* HfZr2Zn3 in P4/mmm, (110) surface, 7.0 Å film: DFT (PBEsol) surface energy 1.9 J/m2
* scandium phosphide Sc3P in Pnma, No. 62, (010)-oriented surface, 12.4 Å thick film: HSE06 hybrid DFT (remark: doubtful: it includes the strain energy of another functional's geometry) surface energy 1.6 J/m2
* ScZr2Co intermetallic in Pnma, No. 62, (100)-oriented surface, 12.3 Å thick film: DFT (PBEsol) surface energy 1.9 J/m2
* α-Fe2O3 in R-3c, No. 167, (11-20)-oriented surface, 4.7 Å thick film: r2SCAN meta-GGA surface energy 1.4 J/m2; vs experiment: Fe2O3 (haematite, R-3c): mean surface energy 1.357 J/m² (surface free energy in vacuo)